HSE06 on r2SCAN geometries run on indium zinc oxide (amorphous, 1 In per 1 Zn), Zn atom (bonded to 4 O; 3.47 Å from the defect) at an O vacancy holding one H (charge +1; as H on metal; the missing O was bonded to 3 In and 1 Zn; nearest metals In at 2.0 Å, In at 2.3 Å, In at 2.5 Å, Zn at 2.6 Å and Zn at 2.6 Å) (remark: such values missed their lab check; a learned potential made the glass) finished: quadrupole coupling C_Q of ⁶⁷Zn = 22.3 MHz
DFT-PBEsol run on polar orthorhombic (Pca21) HfO2 with Sc on 6.25% of the cation sites and compensating vacancies on 1.56% of the O sites, (111) film at +3% biaxial strain, one quasi-random Hf30Sc2O63 cell (remark: not checked against measurements) finished: lattice constant a = 5.288 Å, lattice constant b = 5.078 Å, lattice constant c = 5.102 Å
HSE06 + Boltzmann transport with a constant mean free path run on Li2CdGe (space group Fm-3m), r2SCAN structure (remark: the same calculation in r2SCAN missed its lab check; the lattice has imaginary phonons at 295 K in one or more functionals; the mean Hall coefficient's sign depends on the scattering that is assumed) finished: ordinary weak-field Hall coefficient at 295 K (negative if electron-like) = 1.11 ×10⁻¹⁰ m³/C
DFT-r2SCAN run on amorphous In-Ga-Zn-O (In:Ga:Zn = 2:2:1), O atom (bonded to 2 In and 2 Ga at 1.88 to 2.40 Å), quenched structure 4, no defects (remark: such values missed their lab check; a learned potential made the glass; the sign means little, as η is near 1) finished: quadrupole coupling C_Q of ¹⁷O = 1.36 MHz, field-gradient asymmetry η = 0.91
r2SCAN+rVV10 run on bare Cu(111) surface, reaction RuO4 → RuO4* (between the inhibitors) at a full inhibitor layer of 1-hexyne (bound by BuCCH → C6H9* + ½ H2; 6.1 per nm²), A = 1.48 nm² per cell (remark: not checked against measurements; the inhibitors move aside, over an unknown barrier) finished: reaction energy (from the separated reactants to the adsorbed products) = -1.94 eV
HSE06-D3(BJ)//r2SCAN+rVV10 with a ωB97M-V cluster correction run on hydroxylated α-quartz SiO2(0001) (9.7 geminal silanols/nm²), etch step (*O)2Si(OH)2 + H2O(g) + NH3(g) → (*O)Si(OH)3 + *OH + NH3(g) (H2O breaking the Si-O back bond, with NH3 as the proton's relay), simulation cell of 1.44 nm² (remark: r2SCAN+rVV10 missed its lab check on barriers) finished: activation barrier (from the adsorbed state) = 1.45 eV, transition-state energy (relative to the separated reactants) = 0.39 eV, reverse barrier (from the adsorbed products) = 0.17 eV
rev-vdW-DF2//r2SCAN+rVV10 run on bare W(110) surface, reaction Hf(NMe2)4 → C8H23HfN4* + H* (by C-H scission; Hf(NMe2)4 = tetrakis(dimethylamido)hafnium) at a full inhibitor layer of trichloro(propyl)silane (bound by Si(nPr)Cl3 → SiC3H7* + 3 Cl*; 1.3 per nm²), A = 1.48 nm² per cell (remark: not checked against measurements; the inhibitors move aside, over an unknown barrier) finished: transition-state energy (relative to the separated reactants) = -0.30 eV, activation barrier (from the adsorbed state) = 0.86 eV, shift of the transition-state energy by the inhibitor (inhibited less uninhibited surface, each at its best site) = 2.74 eV, reaction energy (from the separated reactants to the adsorbed products) = -0.74 eV
DFT-HSE06 run on amorphous Al2O3 on β-Ga2O3(-201), Ga atom (bonded to 1 H at 1.75 Å and 3 O at 1.79 to 1.83 Å; bonded to the added H; 0.5 Å into the β-Ga2O3 from the interface) at an O vacancy with added H (charge +1; 1.0 Å into the β-Ga2O3 from the interface) in a stack (remark: one small model of the interface; the glass has partly ordered) finished: intrinsic-atomic-orbital (IAO) charge of Ga (ground state) = 1.07 e